Simulation summary

compound & space group & functional & result \\
\hline
Mg2AgAu4Zn & P4/mmm & r2SCAN meta-GGA & interband ε2 (0.5 eV) 53; interband ε2 (0.75 eV) 53; interband ε2 (1 eV) 32; interband ε2 (1.25 eV) 18; interband ε2 (1.5 eV) 17; interband ε2 (2 eV) 14 \\
Ti6C5O & C2/m & r2SCAN meta-GGA & interband ε2 (0.5 eV) 29; interband ε2 (0.75 eV) 16; interband ε2 (1 eV) 12; interband ε2 (1.25 eV) 8.8; interband ε2 (1.5 eV) 8.3; interband ε2 (2 eV) 10 \\
MgPdPtIn & F4̄3m & r2SCAN meta-GGA & interband ε2 (0.5 eV) 61; interband ε2 (0.75 eV) 19; interband ε2 (1 eV) 6.8; interband ε2 (1.25 eV) 3.4; interband ε2 (1.5 eV) 3.0; interband ε2 (2 eV) 4.8 \\
Y₃RhIr₂ZnSn₂ & Amm2 & r2SCAN meta-GGA & interband ε2 (0.5 eV) 72; interband ε2 (0.75 eV) 50; interband ε2 (1 eV) 40; interband ε2 (1.25 eV) 24; interband ε2 (1.5 eV) 21; interband ε2 (2 eV) 14 \\
La₂Ni₃As & Fmmm & r2SCAN meta-GGA & interband ε2 (0.5 eV) 71; interband ε2 (0.75 eV) 42; interband ε2 (1 eV) 42; interband ε2 (1.25 eV) 38; interband ε2 (1.5 eV) 27; interband ε2 (2 eV) 18 \\
Ti3PtAl2N & Fd-3m & r2SCAN meta-GGA & interband ε2 (3 eV) 12; interband ε2 (5 eV) 9.4 \\
Sr₅GeSi₂ & I4/mcm & r2SCAN meta-GGA & interband ε2 (0.5 eV) 4.7; interband ε2 (0.75 eV) 4.9; interband ε2 (1 eV) 6.0; interband ε2 (1.25 eV) 7.6; interband ε2 (1.5 eV) 12; interband ε2 (2 eV) 14 \\
MnFe₈ & I4/mmm & r2SCAN meta-GGA & interband ε2 (0.5 eV) 67; interband ε2 (0.75 eV) 57; interband ε2 (1 eV) 44; interband ε2 (1.25 eV) 33; interband ε2 (1.5 eV) 30; interband ε2 (2 eV) 26 \\
Ti₂PtAl & F4̄3m & r2SCAN meta-GGA & interband ε2 (3 eV) 19; interband ε2 (5 eV) 12 \\
ZrPd2Pt & Cmcm & r2SCAN meta-GGA & interband ε2 (0.5 eV) 15; interband ε2 (0.75 eV) 14; interband ε2 (1 eV) 22; interband ε2 (1.25 eV) 28; interband ε2 (1.5 eV) 25; interband ε2 (2 eV) 29 \\
La₄Ni₂In₅ & P2/m & r2SCAN meta-GGA & interband ε2 (3 eV) 11; interband ε2 (5 eV) 6.7 \\
Ag₄GaAl₃ & C2/m & r2SCAN meta-GGA & interband ε2 (3 eV) 9.9; interband ε2 (5 eV) 3.7 \\